Calculated properties

DFT (r2SCAN) run on orthorhombic GaMgLi in #62 finished: ρ_calc = 3.17 g/cm^3, ΔE vs. competing phases = 57 meV/atom, energy of cohesion = 2.25 eV/atom, DOS at the Fermi level = 0.23 per eV per atom
r²SCAN+rVV10 run on orthorhombic MgK2Te2 in #36 finished: ρ_calc = 3.24 g/cm^3, ΔE vs. competing phases = 36 meV/atom, energy of cohesion = 2.93 eV/atom
r²SCAN+U run on Mn5H2F8 in C2/m finished: ρ_calc = 3.61 g/cm^3, ΔE vs. competing phases = 32 meV/atom
r²SCAN+U run on CuPdPt2O7 in P-1 finished: ρ_calc = 9.41 g/cm^3